First-principles data

HISS predicts that ordered GaP0.6Sb0.4 (space group R3m, #160) has a calculated band gap of 0.75 eV.

r2SCAN+D3(BJ) gives MgZn2Ga2O6 (space group R3m) a calculated band gap of 2.01 eV.